First-principles data

Q: What does r2SCAN-L give for WPt4Al3 [P4/mmm]?
A: The density of states N(E) averaged over approximately EF ± 0.2 eV is 0.560 states/eV per atom.

Q: What does vdW-DF-cx give for CaMg₃ [No. 139]?
A: The density of states N(E) averaged over approximately EF ± 0.2 eV is 0.614 states/eV per atom.

Task: estimate the SG4 result for Os₂YGeAs [No. 107].
Answer: density of states N(E) averaged over approximately EF ± 0.2 eV 0.409 states/eV per atom

Task: estimate the rev-vdW-DF2 result for Rh₂SrAs₂ [No. 139] (uniaxially strained by +3.6% along [001]).
Answer: density of states N(E) averaged over approximately EF ± 0.2 eV 0.560 states/eV per atom, E_strained − E_unstrained 3.536 meV atom⁻¹ and σ (uniaxial, tension positive) 1.807 GPa

Task: estimate the SCAN result for VMoSe₄ [No. 187] (using the MoVS₄ cell parameters).
Answer: density of states N(E) averaged over approximately EF ± 0.2 eV 0.108 states/eV per atom, spin polarisation in the vicinity of the Fermi level -41.84 % and maximum site-projected spin moment 1.019 Bohr magnetons

Q: What does HSE06 give for CoTa₄Si [No. 97] (+1.6% strain along the [110] axis, no transverse cell relaxation)?
A: The density of states N(E) averaged over approximately EF ± 0.2 eV is 0.728 states/eV per atom, the E_strained − E_unstrained is 5.040 meV atom⁻¹ and the σ (uniaxial, tension positive) is 6.198 GPa.

Q: What does LDA give for GaCuMg₄ [No. 97] (ε_biax = +3% in the (100) plane)?
A: The density of states N(E) averaged over approximately EF ± 0.2 eV is 0.336 states/eV per atom, the E_strained − E_unstrained is 5.619 meV atom⁻¹ and the average of the two in-plane principal stresses (tension taken as positive) is 1.866 GPa.

Q: What does HSE06 give for NiRhIr₂ [No. 119]?
A: The density of states N(E) averaged over approximately EF ± 0.2 eV is 0.775 states/eV per atom and the average Fermi velocity is 5.139 10⁵ m/s.